tetragonal Fe₂Pd₃PtRe₄ (P4mm), on the lattice of Re4Fe2PtNi3 by r2SCAN -> density of states within about 0.2 eV of the Fermi level 0.771 states/eV per atom, spin polarisation near the Fermi level 4.12 %, largest spin moment on one atom 2.141 μB
tetragonal AlCu₂Nb (P4/mmm) by HSE12s (remark: doubtful) -> density of states within about 0.2 eV of the Fermi level 0.393 states/eV per atom, mean Fermi velocity 8.123 10⁵ m/s
orthorhombic Ca₂MgRu₂ (Immm) by LDA -> density of states within about 0.2 eV of the Fermi level 0.356 states/eV per atom
trigonal H₆K₂NiPd (P-3m1) by OFR2 -> density of states within about 0.2 eV of the Fermi level 0.091 states/eV per atom
monoclinic FeO₆RuSb₂ (Cm) by LAK -> density of states within about 0.2 eV of the Fermi level 0.187 states/eV per atom, spin polarisation near the Fermi level -99.89 %, largest spin moment on one atom 4.114 μB
tetragonal MnNi₄Pt₃ (P4/mmm), +0.5% biaxial strain in the (001) plane by PBEsol (remark: not the ground state) -> density of states within about 0.2 eV of the Fermi level 1.461 states/eV per atom, spin polarisation near the Fermi level -18.87 %, largest spin moment on one atom 3.300 μB, magnetocrystalline anisotropy (positive for an easy axis) 0.304 meV/atom, magnetocrystalline anisotropy per volume (positive for an easy axis) 3.878 MJ/m³, orbital moment of the most magnetic element 0.005 μB
CuInSb (I4mm), on the lattice of AgInSb by MS-B86bl -> density of states within about 0.2 eV of the Fermi level 0.452 states/eV per atom
trigonal Cl₆IrKLi (P312) by MVS -> density of states within about 0.2 eV of the Fermi level 0.649 states/eV per atom, spin polarisation near the Fermi level -97.74 %, largest spin moment on one atom 0.561 μB
orthorhombic Al₂B₂Cr₃ (Cmmm), +2% biaxial strain in the (001) plane by PBEsol (remark: not the ground state) -> density of states within about 0.2 eV of the Fermi level 0.662 states/eV per atom, spin polarisation near the Fermi level -12.89 %, largest spin moment on one atom 2.123 μB, energy relative to the unstrained cell 10.01 meV/atom, mean in-plane stress, positive in tension 7.544 GPa
monoclinic Mo₂S₄Ta (C2/m) by SCAN -> density of states within about 0.2 eV of the Fermi level 0.302 states/eV per atom
Co8Pt (I4/mmm), -0.5% uniaxial strain along [110] by r2SCAN -> density of states within about 0.2 eV of the Fermi level 0.786 states/eV per atom, spin polarisation near the Fermi level -67.66 %, largest spin moment on one atom 1.890 μB
tetragonal InNSc₂Y (P4/mmm) by WC -> density of states within about 0.2 eV of the Fermi level 0.480 states/eV per atom
monoclinic Co₃FeV₂ (C2), +4.5% biaxial strain in the (001) plane by MS-B86bl (remark: doubtful) -> density of states within about 0.2 eV of the Fermi level 1.034 states/eV per atom, spin polarisation near the Fermi level -31.45 %, largest spin moment on one atom 2.378 μB
α-diiron trioxide (R-3c), at 10 GPa by PBEsol -> density of states within about 0.2 eV of the Fermi level 0.754 states/eV per atom, spin polarisation near the Fermi level -99.48 %, largest spin moment on one atom 0.931 μB [expt.: Fe2O3 (hematite, R-3c) at ambient pressure: ordered moment = 4.9 μB (for Fe, bulk)]
monoclinic Ag₅Cu₃ (P2/m) by HSE06 -> density of states within about 0.2 eV of the Fermi level 0.226 states/eV per atom
trigonal C₅Si₂TiV₂ (P3m1), +1% biaxial strain in the (0001) plane, other dimensions held by PBEsol (remark: doubtful: the average over energy may be far from the value at the Fermi level itself, and can even change the other way) -> density of states within about 0.2 eV of the Fermi level 0.473 states/eV per atom
monoclinic HfNi₃Si₄ (Pm) by PBEsol -> density of states within about 0.2 eV of the Fermi level 0.392 states/eV per atom
hexagonal AlFe₃Sn₂ (P6/mmm) by AM05+SOC -> density of states within about 0.2 eV of the Fermi level 0.570 states/eV per atom, largest spin moment on one atom 1.725 μB, largest orbital moment on one atom, in size 0.067 μB
In3BP4 (Imm2) by v2-sregTM -> density of states within about 0.2 eV of the Fermi level 0.057 states/eV per atom
Ba3TaSe6 (C2/m) by TPSS -> density of states within about 0.2 eV of the Fermi level 0.675 states/eV per atom
tetragonal FeSi₂Ti₂ (P4/mbm) by BEEF-vdW -> density of states within about 0.2 eV of the Fermi level 0.558 states/eV per atom, spin polarisation near the Fermi level -3.08 %, largest spin moment on one atom 1.052 μB
Cu7Sn3 (C2/m), on the lattice of Ni7Sn3 by r2SCAN -> density of states within about 0.2 eV of the Fermi level 0.262 states/eV per atom
trigonal C₅MoSi₂Ti₂ (P3m1) by LDA -> density of states within about 0.2 eV of the Fermi level 0.386 states/eV per atom
BaRu2SbP (I4mm), on the lattice of BaRu2AsP by r2SCAN -> density of states within about 0.2 eV of the Fermi level 0.370 states/eV per atom, shear modulus (Hill average) 49.06 GPa, Young's modulus (Hill average) 127.9 GPa, elastic constant C11 201.9 GPa, elastic constant C12 111.2 GPa, elastic constant C13 87.63 GPa
Ta3Co2Ga3 (P-62m) by r2SCAN -> density of states within about 0.2 eV of the Fermi level 0.823 states/eV per atom
Ta4V3W (P4/mmm) by r2SCAN-L -> density of states within about 0.2 eV of the Fermi level 1.488 states/eV per atom
Co5Ga4Al (P4/mmm), +0.75% uniaxial strain along [110] by HSE06 (remark: doubtful: the average over energy may be far from the value at the Fermi level itself, and can even change the other way) -> density of states within about 0.2 eV of the Fermi level 0.270 states/eV per atom
monoclinic Au₂Bi₂SbSn (Cm) by AM05 -> density of states within about 0.2 eV of the Fermi level 0.323 states/eV per atom
orthorhombic AlMo (Pmma) by OFR2 -> density of states within about 0.2 eV of the Fermi level 0.553 states/eV per atom, mean Fermi velocity 5.260 10⁵ m/s
B2 CuTi by WC -> density of states within about 0.2 eV of the Fermi level 0.865 states/eV per atom, mean Fermi velocity 2.909 10⁵ m/s, spin polarisation near the Fermi level 1.53 %, largest spin moment on one atom 0.483 μB
rhombohedral Cr₃FeTa₂ (R-3m) by LDA -> density of states within about 0.2 eV of the Fermi level 1.384 states/eV per atom, spin polarisation near the Fermi level 16.47 %, largest spin moment on one atom 1.015 μB
tetragonal OTi₂Zr₂ (P4/mmm), -0.8% biaxial strain in the (110) plane by WC -> density of states within about 0.2 eV of the Fermi level 1.135 states/eV per atom